{"compound": "t-aluminum trifluoride", "system": "H_i", "method": "r2SCAN with HSE06 band edges", "PL band width W(300 K) for hole capture by the -1 state [eV]": 1.24}
{"compound": "zincite (zinc monoxide)", "system": "nearest-neighbor Ag_Zn–In_Zn pair", "method": "DFT (r2SCAN)", "lowest energy found relative to the nearest-neighbour configuration for defects 4.56 Å apart in charge state 0 [eV]": 0.15}
{"compound": "Sc4BiS2(100) slab", "space_group": "Cmcm, no. 63", "system": "outermost layer Sc4BiS2, subsurface Sc4BiS2", "method": "DFT (r2SCAN)", "change in distance of the outermost Sc atoms from the slab midplane on relaxation [Å]": -0.23, "change in distance of the outermost Bi atoms from the slab midplane on relaxation [Å]": 0.31, "change in distance of the outermost S atoms from the slab midplane on relaxation [Å]": -0.03}
{"compound": "CuAu-I ordered In0.5Ga0.5As", "system": "nearest-neighbor Sn_In–Vac_In pair, alloy with ordered site occupancy", "method": "hybrid DFT (HSE06)", "remark": "Sn_In–v_In can rearrange into a lower defect", "E(0/-) - E_VBM [eV]": 0.19, "E_CBM - E(0/-) [eV]": 0.44, "E(-/2-) - E_VBM [eV]": 0.45, "E_CBM - E(-/2-) [eV]": 0.17}
{"compound": "Ba2Ca2Bi2O", "space_group": "I4/mmm", "system": "(100) surface, ending in Ba2Ca2Bi2O over Ba2Ca2Bi2O, from the bulk band edges", "method": "hybrid DFT (HSE06)", "electron affinity (EA) [eV]": 2.61}
{"compound": "ZrGeTe4", "space_group": "Cmc21, no. 36", "method": "r2SCAN+rVV10 with HSE06 band edges", "p-type doping limit above the VBM [eV]": -0.62, "depth of the n-type pinning level below EC [eV]": -0.31}
{"compound": "D03 TaW3", "system": "single palladium impurity atom", "method": "DFT (r2SCAN)", "remark": "it replaces W; with a chemical potential of -0.03 eV for the replaced atom", "solution energy referenced to the solute's elemental chemical potential [eV]": 1.03}
{"compound": "α-quartz GeO2", "space_group": "P3121", "system": "N on O's site", "method": "DFT (r2SCAN)", "remark": "the host may rearrange around N_O(+2)", "E(2+/+) - E_VBM [eV]": 0.15}
{"compound": "tetragonal Rh2MnSb(101) slab", "system": "outermost layer a half-occupied layer of Mn, subsurface Rh", "method": "DFT (r2SCAN)", "surface formation energy [J/m^2]": 1.53}
{"compound": "α-tungsten monocarbide", "system": "single cobalt impurity atom", "method": "DFT (r2SCAN)", "remark": "it replaces W; with a chemical potential of -0.35 eV for the replaced atom", "solution energy referenced to the solute's elemental chemical potential [eV]": 2.70}
{"compound": "graphite (carbon)", "space_group": "P63/mmc, no. 194", "system": "(0001) surface plane, outermost layer C, subsurface C", "method": "r2SCAN+rVV10", "surface formation energy [J/m^2]": 0.21, "lab value": "surface energy 0.11 J/m² (graphite, (0001) face, basal plane, approximate)"}
{"compound": "LaTa3O9(010) slab", "space_group": "Pnma, no. 62", "system": "outermost layer a half-occupied layer of LaO3, subsurface 2 O", "method": "DFT (r2SCAN)", "surface formation energy [J/m^2]": 1.34}
{"compound": "Mo2Ga2C(10-12) slab", "space_group": "P63/mmc, no. 194", "system": "outermost layer Mo, subsurface Ga", "method": "DFT (r2SCAN)", "surface formation energy [J/m^2]": 1.81}
{"compound": "barium calcium tungsten oxide(101) slab", "space_group": "I4/m, no. 87", "system": "outermost layer a half-occupied layer of Ca, subsurface BaO, from the bulk band edges", "method": "hybrid DFT (HSE06)", "valence band maximum below the vacuum level [eV]": 4.14}
{"compound": "Sm3OsO7(001) slab", "space_group": "Cmcm, no. 63", "system": "outermost layer Sm2O3, subsurface 2 O, from the bulk band edges", "method": "DFT (r2SCAN)", "remark": "4f levels left out", "electron affinity (EA) [eV]": 2.43}
{"compound": "Ni2Pd5", "space_group": "I4/mmm", "system": "(101) surface, ending in Pd over Ni", "method": "DFT (r2SCAN)", "work function φ [eV]": 4.65}